{"compound": "the reaction Si2H6* → SiH3SiH2* + H* on Si-terminated NbSi2(10-12) precovered with 7.8 CH3O per nm²", "system": "1.53 nm² cell", "method": "optB88-vdW//rev-vdW-DF2", "remark": "not checked against measurements; the surface itself rearranges; an adsorbed state may be short-lived; it may split as it lands", "ΔE_rxn (species adsorbed separately) [eV]": 0.77}